DFT-r2SCAN run on SrCaAu₂Sn₂ in P-3m1, (11-20) facet, d_slab = 7.2 Å finished: electronic DOS in a window of about ±0.2 eV centered on the Fermi energy = 0.484 states/eV per atom
PBEsol+DMFT run on Co₃Al₄ in R-3m, (10-11) facet, d_slab = 3.4 Å finished: max. long-lived d moment (PM state) = 0.642 μ_B, largest instantaneous d-electron local moment = 1.417 μ_B, quasiparticle mass enhancement = 2.338
DFT-HSE06 run on Sr₂NiO₃Cl in P4/nmm, (100) facet, d_slab = 7.6 Å finished: maximum spin magnetic moment on a single atom = 1.064 μ_B
r2SCAN+SOC run on SrY₂S₃ in P-3m1, (11-20) facet, d_slab = 7.9 Å finished: electronic DOS in a window of about ±0.2 eV centered on the Fermi energy = 0.498 states/eV per atom
WC run on MgZn2-type ScTc₂, (10-10) facet, d_slab = 9.0 Å finished: vacuum work function = 3.66 eV
DFT-HSE06 run on Ta3Mn3Co3AlGa2 in Imm2 finished: calculated E_gap = 1.24 eV
DFT-PBEsol run on Ru₃Co₄Ge₂Si₂ in P3m1, Fe-on-Ru substitution (7-fold site), substituted fraction x = 1/9 (remark: doubtful) finished: total magnetization of the cell = 4.817 μ_B
DFT-PBEsol run on Cu₃AsS₄ in P-43m, Li-on-As substitution, substituted fraction x = 1/8 finished: electronic DOS in a window of about ±0.4 eV centered on the Fermi energy = 0.460 states/eV per atom
DFT-HSE06 run on CaGeSeO₆ in P312, (11-20) facet, d_slab = 9.8 Å finished: electron affinity χ = 4.19 eV
DFT-HSE06 run on MgCd₂Se₃ in P-3m1, (10-10) facet, d_slab = 10.3 Å finished: electron affinity χ = 4.23 eV
vdW-DF2 run on Rb₂CdSbH in P2₁/m, (010) facet, d_slab = 9.4 Å finished: IP = 3.26 eV
HISS run on TaSiP in P4/nmm, (100) facet, d_slab = 5.1 Å finished: vacuum work function = 5.00 eV
PET-OMAD-S (machine-learned potential) run on ZrPd₂Si₂ in Cmc2₁, (010) facet, d_slab = 5.6 Å finished: specific surface energy = 1.92 J m⁻²
rev-vdW-DF2 run on Si₂GeSb₃Te₉ in Cm finished: average distance from Ge to its 6 nearest neighbors = 2.972 Å, average distance from Si to its 6 nearest neighbors = 2.856 Å
DFT-r2SCAN run on InGa5Sb6 in P3m1, neutral Ga vacancy (site 3 of 5), 48-atom cell finished: average outward relaxation of the first-neighbor shell around the defect = -0.220 Å, max. displacement of host atoms = 0.347 Å
HISS run on Ti2AlN in P63/mmc finished: electronic DOS in a window of about ±0.4 eV centered on the Fermi energy = 0.320 states/eV per atom